Simulation summary

Q: What does r²SCAN give for a self-trapped hole in SrSiO3 in Pm-3m?
A: The stabilisation energy of the self-trapped state is 0.32 eV, the energy level above the valence band maximum is 1.36 eV, the lattice distortion energy is 1.04 eV and the hopping energy barrier E_hop is 0.06 eV.